DFT results

compound  case  functional  remark  initial-state contribution to the O 1s binding energy shift from the average over O atoms in the defect-free film [eV]  initial-state oxygen 1s core-electron binding energy minus that of the same atom without the defect [eV]
amorphous InGaZnO4  O atom (bonded to 2 In and 2 Zn; 2.63 Å from the defect) at an O vacancy holding one H (charge -1; as H on metal; the missing O was bonded to 3 In and 1 Zn; nearest metals Zn at 1.6 Å, In at 1.9 Å, In at 2.4 Å, In at 2.4 Å and Ga at 3.5 Å)  r²SCAN  not checked against measurements; a learned potential made the glass; metals trap two of the electrons, and in HSE06 such forms are almost never as stable as charge +1; without the cell's charged background, about 0.2 eV higher per unit of positive charge; with the core hole its sign may differ  0.44  0.14
amorphous In-Ga-Zn oxide (In:Ga:Zn = 2:1:1)  O atom (bonded to 1 In, 1 Ga and 1 Zn; 2.74 Å from the defect) at an O vacancy holding one H (charge +1; as H on metal; the missing O was bonded to 1 In and 2 Ga; nearest metals In at 1.9 Å, Ga at 2.4 Å, Ga at 2.7 Å, Zn at 3.2 Å and Zn at 3.3 Å)  r²SCAN  not checked against measurements; a learned potential made the glass; without the cell's charged background, about 0.2 eV higher per unit of positive charge; with the core hole its sign may differ  0.11  0.10
amorphous phase of In-Ga-Zn-O with 10:1:1 cation stoichiometry  O atom (bonded to 3 In; 3.52 Å from the defect) at an O vacancy (charge 0; the missing O was bonded to 3 In; nearest metals In at 1.9 Å, In at 2.0 Å, In at 2.3 Å, In at 3.5 Å and In at 3.8 Å)  r²SCAN  not checked against measurements; a learned potential made the glass; it may ionize in a larger cell; with the core hole its sign may differ  -0.13  0.13
amorphous oxide of In and Zn in the atomic ratio 5:1  O atom (bonded to 3 In and 1 Zn; 2.80 Å from the defect) at an O vacancy holding two H (charge 0; as two H on metals; the missing O was bonded to 3 In; nearest metals In at 2.0 Å, In at 2.1 Å, In at 2.3 Å, In at 2.8 Å and In at 3.3 Å)  r²SCAN  not checked against measurements; a learned potential made the glass; with the core hole its sign may differ  0.11  0.14
amorphous oxide of In and Zn in the atomic ratio 1:3  O atom (bonded to 4 Zn; 3.20 Å from the defect) at an O vacancy (charge 0; the missing O was bonded to 1 In and 3 Zn; nearest metals Zn at 1.6 Å, Zn at 1.8 Å, In at 1.9 Å, Zn at 3.1 Å and Zn at 3.2 Å)  r²SCAN  not checked against measurements; a learned potential made the glass; it may ionize in a larger cell; with the core hole its sign may differ  -0.01  -0.07
amorphous phase of In-Ga-Zn-O with 1:3:2 cation stoichiometry  O atom (bonded to 2 Ga and 1 Zn; 3.44 Å from the defect) at interstitial H (charge +1; as a hydroxyl; nearest metals Zn at 2.5 Å, In at 2.7 Å, Zn at 2.8 Å, Ga at 3.0 Å and Zn at 3.0 Å)  r²SCAN  not checked against measurements; a learned potential made the glass; without the cell's charged background, about 0.2 eV higher per unit of positive charge; with the core hole its sign may differ  0.15  -0.01
amorphous oxide of Ga and Zn in the atomic ratio 1:5  O atom (bonded to 1 Ga and 2 Zn; to 1 Ga and 3 Zn without the defect; 3.91 Å from the defect) at an O vacancy (charge +2; the missing O was bonded to 4 Zn; nearest metals Zn at 2.3 Å, Zn at 2.7 Å, Zn at 2.8 Å, Zn at 3.4 Å and Zn at 3.7 Å)  r²SCAN  not checked against measurements; a learned potential made the glass; without the cell's charged background, about 0.2 eV higher per unit of positive charge; with the core hole its sign may differ  -0.53  -0.91
amorphous phase of In-Ga-Zn-O with 1:2:1 cation stoichiometry  O atom (neighbours Zn at 1.83 Å (which has 3 O), Ga at 1.88 Å (5 O), Zn at 2.15 Å (5 O), In at 2.33 Å (6 O); 2.44 Å from the defect) at an O vacancy holding one H (charge -1; as H on metal; the missing O was bonded to 1 Ga and 3 Zn; nearest metals Zn at 1.7 Å, Zn at 1.8 Å, Zn at 2.3 Å, Ga at 2.8 Å and In at 3.5 Å)  r²SCAN  not checked against measurements; a learned potential made the glass; metals trap two of the electrons, and in HSE06 such forms are almost never as stable as charge +1; without the cell's charged background, about 0.2 eV higher per unit of positive charge; with the core hole its sign may differ  0.02  0.89
amorphous oxide of In and Ga in the atomic ratio 1:1  O atom (bonded to 1 In and 2 Ga; to 2 In and 2 Ga without the defect; 2.35 Å from the defect) at an O vacancy (charge +2; the missing O was bonded to 3 In and 1 Ga; nearest metals In at 2.2 Å, Ga at 2.3 Å, In at 2.5 Å, In at 2.6 Å and Ga at 3.8 Å)  r²SCAN  not checked against measurements; a learned potential made the glass; without the cell's charged background, about 0.2 eV higher per unit of positive charge; with the core hole its sign may differ  0.68  0.54
amorphous oxide of In and Ga in the atomic ratio 1:2  O atom (bonded to 3 Ga; 2.50 Å from the defect) at an O vacancy holding two H (charge 0; as two H on metals; the missing O was bonded to 4 Ga; nearest metals Ga at 1.6 Å, Ga at 2.1 Å, Ga at 2.3 Å, Ga at 2.3 Å and Ga at 3.2 Å)  r²SCAN  not checked against measurements; a learned potential made the glass; with the core hole its sign may differ  -0.25  0.39
amorphous phase of In-Ga-Zn-O with 2:3:1 cation stoichiometry  O atom (bonded to 4 In; 2.94 Å from the defect) at an O vacancy (charge 0; the missing O was bonded to 2 In, 1 Ga and 1 Zn; nearest metals Ga at 1.6 Å, In at 1.7 Å, Zn at 2.1 Å, In at 2.5 Å and In at 3.5 Å)  r²SCAN  not checked against measurements; a learned potential made the glass; with the core hole its sign may differ  -0.36  0.06
amorphous phase of In-Ga-Zn-O with 4:1:1 cation stoichiometry  O atom (bonded to 4 In; 2.54 Å from the defect) (the higher in shift of 2 such) at interstitial H (charge -1; as H on metal; nearest metals In at 1.7 Å, In at 2.1 Å, In at 3.1 Å, Ga at 3.2 Å and Ga at 3.4 Å)  r²SCAN  not checked against measurements; a learned potential made the glass; usually not the lowest form at this charge; without the cell's charged background, about 0.2 eV higher per unit of positive charge; with the core hole its sign may differ  0.29  -0.31